Computed values

rhombohedral Ba7Ti2Nb4O21 (R-3m); r2SCAN; number of 5p electrons per barium atom in filled states: 5.9; barycentre of the filled part of the Ba 5p band referenced to the valence band edge E_v: -10.15 eV; number of 3d electrons per titanium atom in filled states: 2.0; barycentre of the filled part of the Ti 3d band referenced to the valence band edge E_v: -2.67 eV; number of 4d electrons per niobium atom in filled states: 2.6; barycentre of the filled part of the Nb 4d band referenced to the valence band edge E_v: -3.15 eV
MgHf2Rh4Sn (R-3m); r2SCAN; number of 5p electrons per tin atom in filled states: 2.9; DOS-weighted average of E − E_F over occupied Sn 5p states: -4.23 eV
CaFeB14 (Imma); r2SCAN; number of 3d electrons per iron atom in filled states: 6.6; barycentre of the filled part of the Fe 3d band referenced to the valence band edge E_v: -2.80 eV; number of 2p electrons per boron atom in filled states: 2.5; barycentre of the filled part of the B 2p band referenced to the valence band edge E_v: -5.68 eV
cubic K2CeTeO6 (Fm-3m); r2SCAN; number of 3p electrons per potassium atom in filled states: 6.0; barycentre of the filled part of the K 3p band referenced to the valence band edge E_v: -11.40 eV; number of 5d electrons per cerium atom in filled states: 1.5; barycentre of the filled part of the Ce 5d band referenced to the valence band edge E_v: -2.86 eV; number of 4f electrons per cerium atom in filled states: 0.9; barycentre of the filled part of the Ce 4f band referenced to the valence band edge E_v: -1.52 eV
monoclinic RbAgRe2O8 (C2/m); r2SCAN; number of 4p electrons per rubidium atom in filled states: 6.0; barycentre of the filled part of the Rb 4p band referenced to the valence band edge E_v: -8.94 eV; number of 4d electrons per silver atom in filled states: 9.9; barycentre of the filled part of the Ag 4d band referenced to the valence band edge E_v: -1.09 eV; number of 5d electrons per rhenium atom in filled states: 3.9; barycentre of the filled part of the Re 5d band referenced to the valence band edge E_v: -5.33 eV
hexagonal RhGa2Al6 (P-62m); r2SCAN; number of 3p electrons per aluminum atom in filled states: 1.9; DOS-weighted average of E − E_F over occupied Al 3p states: -4.35 eV
ScZrCoZn (F-43m); r2SCAN; number of 3d electrons per zinc atom in filled states: 9.9; DOS-weighted average of E − E_F over occupied Zn 3d states: -7.35 eV
tetragonal YPdPtSi2 (P4/nmm); r2SCAN; number of 3p electrons per silicon atom in filled states: 2.9; DOS-weighted average of E − E_F over occupied Si 3p states: -3.99 eV